First-principles data

According to PBEsol ΔSCF on r²SCAN+rVV10 geometries, a C atom (bonded to H, 2 C and Pt) of intact adsorbed Pt(MeCp)Me3 on clean Si(100)-p(2×2) surface with asymmetric dimers (0.85 nm⁻² coverage) (remark: not checked against measurements; partly dissociated, with a bond stretched by over 18%; at best metastable, as a reacted form is lower; less sure, as electrons probably drifted into a level that the hole pulls down) has a core-level C 1s binding-energy shift (relative to C bonded to H, 2 C and Pt in gaseous Pt(MeCp)Me3, 1.41, 1.43 and 2.33 Å from its heavy neighbours) of -0.89 eV. According to RPBE ΔSCF on r²SCAN+rVV10 geometries, a C atom (in C8H10O2Ru; bonded to O and Ru, and to 3 W of the surface) of the adsorbed product of the step Ru(dmbd)(CO)3 → Ru(dmbd)(CO)2* + CO* (dmbd = 2,3-dimethylbutadiene) on bare W(110) surface (0.88 nm⁻² coverage) (remark: not checked against measurements; the product may have lower forms) has a C 1s core-level shift (work function of the adsorbate-free surface added) with respect to C bound to O and Ru in gaseous Ru(dmbd)(CO)3 of -3.42 eV. At the PBEsol ΔSCF on r²SCAN+rVV10 geometries level, a C atom (bonded to 2 H and 2 C; one of 2 alike) of intact adsorbed (1,3-cyclohexadiene)(methylcyclopentadienyl)iridium on p(2×2)-O/Ir(111) (0.25 ML, fcc hollow) (0.98 nm⁻² coverage) (remark: not checked against measurements; the hole is probably overscreened in this small cell) shows a core-level C 1s binding-energy shift (relative to C bonded to 2 H and 2 C in gaseous Ir(MeCp)(chd), after adding the adsorbate-free surface's work function) of 0.27 eV. According to PBEsol ΔSCF on r²SCAN+rVV10 geometries, a C atom (in C8H10O2Ru; bonded to O and Ru; one of 2 alike) of the adsorbed product of the step Ru(dmbd)(CO)3 → Ru(dmbd)(CO)2* + CO* (dmbd = 2,3-dimethylbutadiene) on bare Al(111) surface (0.91 nm⁻² coverage) (remark: not checked against measurements; the product may have lower forms) has a C 1s core-level shift (work function of the adsorbate-free surface added) with respect to C bound to O and Ru in gaseous Ru(dmbd)(CO)3 of -2.26 eV. At the r²SCAN ΔSCF on r²SCAN+rVV10 geometries level, a C atom (bonded to 3 H and O) of intact adsorbed MeOH on bare Mo(110) surface (0.89 nm⁻² coverage) (remark: not checked against measurements; at best metastable, as a reacted form is lower) shows a core-level C 1s binding-energy shift (relative to C bonded to 3 H and O in gaseous MeOH, after adding the adsorbate-free surface's work function) of -1.22 eV, an initial-state part of the C 1s shift (relative to C bonded to 3 H and O in gaseous MeOH, after adding the adsorbate-free surface's work function) of 1.51 eV and a final-state (screening) part of the C 1s shift (relative to C bonded to 3 H and O in gaseous MeOH, after adding the adsorbate-free surface's work function) of -2.73 eV. According to r²SCAN ΔSCF on r²SCAN+rVV10 geometries, a C atom (in C6H17HfN2O; bonded to 3 H and C; one of 2 alike) of the adsorbed product of the step O-Hf(NEtMe)3* + H2O → O-Hf(NEtMe)2(OH)* + HNEtMe (earlier: Hf(NEtMe)4 binds at O-H and loses NEtMe as HNEtMe) on α-cristobalite SiO2(101) with 4.9 single silanols per nm² (coverage 0.61 per nm²) (remark: not checked against measurements; the product may have lower forms) has a ΔBE(C 1s) vs. C bonded to 3 H and 1 C in Hf(NEtMe)4(g) of -0.42 eV, an initial-state part of the C 1s shift (relative to C bonded to 3 H and C in gaseous Hf(NEtMe)4) of 0.18 eV and a final-state (screening) part of the C 1s shift (relative to C bonded to 3 H and C in gaseous Hf(NEtMe)4) of -0.60 eV. According to r²SCAN ΔSCF on r²SCAN+rVV10 geometries, a C atom (in C4H10AlO; bonded to H, O and 2 C) of reacted AlMe2(OiPr) (split into C4H10AlFO (with F from the slab, on F) and CH3 (on Si)) on β-Si3N4(0001) with 6.0 F and 6.0 NH per nm² (0.67 nm⁻² coverage) (remark: not checked against measurements; other products may be lower) has a C 1s CLS (zero at C attached to H, O and 2 C in gas-phase Me2AlOiPr) of -0.62 eV, an initial-state part of the C 1s shift (relative to C bonded to H, O and 2 C in gaseous AlMe2(OiPr)) of 0.08 eV and a final-state (screening) part of the C 1s shift (relative to C bonded to H, O and 2 C in gaseous AlMe2(OiPr)) of -0.70 eV. According to r²SCAN ΔSCF on r²SCAN+rVV10 geometries, a C atom (in C6H18HfN3; bonded to 3 H and N; one of 6 alike) of reacted Hf(NMe2)4 (split into C6H18HfN3 (on Hf and O) and C2H7N (with H from the slab, with no bond to the surface)) on hydroxylated m-HfO2(-111) slab with 2.3 singly coordinated and 2.3 bridge-bonded OH groups per nm² of surface (0.76 nm⁻² coverage) (remark: not checked against measurements; other products may be lower) has a C 1s XPS chemical shift vs. C bonded to 3 H and one N in gaseous tetrakis(dimethylamido)hafnium of -0.22 eV, an initial-state contribution to ΔCEBE(C 1s) w.r.t. C bonded to 3 H and N in an isolated Hf(NMe2)4 molecule of 0.63 eV and a C 1s binding-energy shift due to final-state effects, relative to carbon bonded to 3 H and N in gaseous tetrakis(dimethylamido)hafnium of -0.85 eV. At the HSE06 ΔSCF on r²SCAN+rVV10 geometries level, a C atom (bonded to O and Co; C-O 1.18 Å, C-Co 1.67 Å) of intact adsorbed CoCp(CO)2 on amorphous Al2O3 with 7.2 F per nm² (coverage 0.90 per nm²) (remark: not checked against measurements; one small patch, and a learned potential made the glass; the surface is metastable, as it has a lower form; a bond of the surface opens) shows a core-level C 1s binding-energy shift (relative to C bonded to O and Co in gaseous CoCp(CO)2) of 0.59 eV. According to PBEsol ΔSCF on r²SCAN geometries, an O_{C}-Va_{C} pair in cubic diamond (carbon) (charge +2, atom: C with 3 C at 1.52 to 1.53 Å and 1 O at 1.56 Å, 1.6 Å from the defect) (remark: such values missed their lab check) has a ΔE_B(C 1s) relative to the perfect crystal of 3.14 eV. At the RPBE ΔSCF on r²SCAN+rVV10 geometries level, a C atom (in C10H9Ru; bonded to 2 C and Ru, and to Ru of the surface) of reacted RuCp2 (split into C10H9Ru (on Al and Ru) and H (on Ru)) on clean (110)-oriented RuAl surface (1.00 nm⁻² coverage) (remark: not checked against measurements; other products may be lower) shows a C 1s XPS chemical shift vs. C bonded to H, 2 C and Ru in RuCp2 vapor with the work function of the adsorbate-free surface added of -0.98 eV. At the PBEsol ΔSCF on r²SCAN+rVV10 geometries level, a C atom (bonded to 3 H and N; one of 10 alike) of intact adsorbed Ta(NMe2)5 on bare a-InGaZnO4 (0.86 nm⁻² coverage) (remark: not checked against measurements; one small patch, and a learned potential made the glass; partly dissociated, with a bond stretched by over 18%; at best metastable, as a reacted form is lower; a bond of the surface opens) shows a core-level C 1s binding-energy shift (relative to C bonded to 3 H and N in gaseous Ta(NMe2)5) of 0.56 eV. According to PBEsol ΔSCF on r²SCAN+rVV10 geometries, a C atom (bonded to 2 H and 2 C; one of 2 alike) of intact adsorbed BuNH2 on bare Ru(0001) (coverage 0.99 per nm²) (remark: not checked against measurements) has a core-level C 1s binding-energy shift (relative to C bonded to 2 H and 2 C in gaseous BuNH2, 1.52 and 1.52 Å from its heavy neighbours, after adding the adsorbate-free surface's work function) of -0.75 eV. According to PBEsol ΔSCF on r²SCAN+rVV10 geometries, a C atom (in C2H3O2; bonded to 3 H and C) of reacted acetic acid (split into C2H3O2 (on In) and H (on O)) on bare (111) surface of cubic bixbyite In2O3 (0.56 nm⁻² coverage) (remark: not checked against measurements; other products may be lower) has a C 1s core-level shift with respect to C bound to 3 H and another C in gaseous AcOH of -0.89 eV. At the PBEsol ΔSCF on r²SCAN+rVV10 geometries level, a C atom (in C4H10O3P; bonded to 3 H and C) of reacted BuPO3H2 (split into C4H10O3P (on Zr) and H (on O)) on hydroxylated (-111) face of monoclinic-phase ZrO2 bearing 4.5 bridging OH groups per square nanometer (0.75 nm⁻² coverage) (remark: not checked against measurements; other products may be lower) shows a core-level C 1s binding-energy shift (relative to C bonded to 3 H and C in gaseous BuPO3H2) of -0.96 eV. According to PBEsol ΔSCF on r²SCAN+rVV10 geometries, a C atom (bonded to 3 H and C) of intact adsorbed BuSH on clean (110)-oriented NiAl surface (1.08 nm⁻² coverage) (remark: not checked against measurements; the hole is probably overscreened in this small cell) has a core-level C 1s binding-energy shift (relative to C bonded to 3 H and C in gaseous BuSH, after adding the adsorbate-free surface's work function) of -0.91 eV. At the HSE06 ΔSCF on r²SCAN+rVV10 geometries level, a C atom (in C3H8N; bonded to 3 H and N) of the adsorbed product of the step Hf(NEtMe)4 → Hf(NEtMe)3* + NEtMe* on bare Ge(100), with buckled dimers (p(2×2)) (coverage 0.78 per nm²) (remark: not checked against measurements; the product may have lower forms) shows a C 1s core-electron binding energy (CEBE) relative to that of C with 3 H and one N as bonded neighbors in the free TEMAH molecule of -0.63 eV. According to PBEsol ΔSCF on r²SCAN+rVV10 geometries, a C atom (in C3H9Si; bonded to 3 H and Si; one of 3 alike) of the adsorbed product of the step N-H* + SiMe3(NMe2) → N-SiMe3* + HNMe2 on TiN(111) with a full NH adlayer extending the nitrogen sublattice (1.08 nm⁻² coverage) (remark: not checked against measurements; an idealized termination; the product may have lower forms; the hole is probably overscreened in this small cell) has a C 1s core-level shift vs. C bound to 3 H and Si in gas-phase DMATMS after adding the work function of the adsorbate-free surface of -2.25 eV. According to r²SCAN ΔSCF on r²SCAN+rVV10 geometries, a C atom (in CH3Al; bonded to 3 H and Al) of the adsorbed product of the step N-H* + N-AlMe2* → (N)2AlMe* + CH4 (earlier: AlMe3 monomer binds at N-H and loses Me as CH4) on AlN(10-10) surface with every topmost Al capped by one NH2 and every topmost N by one H (1.08 nm⁻² coverage) (remark: not checked against measurements; the product may have lower forms) has a C 1s binding energy shift relative to C bonded to 3 H and Al in gas-phase trimethylaluminum of -1.51 eV, an initial-state C 1s CLS (ref.: C bonded to 3 H and Al in gas-phase TMA, AlMe3) of -0.37 eV and a final-state (screening) part of the C 1s shift (relative to C bonded to 3 H and Al in gaseous AlMe3) of -1.14 eV. According to RPBE ΔSCF on r²SCAN+rVV10 geometries, a C atom (in C4H4S; bonded to H, C and S, and to Rh of the surface) of reacted thiophene (rearranged) on bare Rh(111) surface (1.01 nm⁻² coverage) (remark: not checked against measurements; other products may be lower) has a core-level C 1s binding-energy shift (relative to C bonded to H, C and S in gaseous thiophene, after adding the adsorbate-free surface's work function) of -1.54 eV. According to PBEsol ΔSCF on r²SCAN+rVV10 geometries, a C atom (in C4H9S; bonded to 2 H and 2 C; one of 2 alike) of reacted BuSH (split into C4H9S (on Co) and H (on Co)) on bare Co(0001) surface (1.19 nm⁻² coverage) (remark: not checked against measurements; other products may be lower; the hole is probably overscreened in this small cell) has a core-level C 1s binding-energy shift (relative to C bonded to 2 H and 2 C in gaseous BuSH, 1.52 and 1.53 Å from its heavy neighbours, after adding the adsorbate-free surface's work function) of -1.07 eV.